Simulation summary

Compound	Case	Theory	Remark	Highest harmonic wavenumber of the defect's atoms, with the host held [cm-1]	Mean Bader charge of that O [e]
one added water molecule (whole or as two hydroxyls) in amorphous InGaZnO4 of low density (5.53 g/cm³)	charge 0, as two hydroxyls, with O bonded to Zn at 1.96 Å, Zn at 2.00 Å, Zn at 2.02 Å, and O bonded to Zn at 2.00 Å, In at 2.11 Å	DFT (r2SCAN)	a learned potential made the glass	3759	-1.26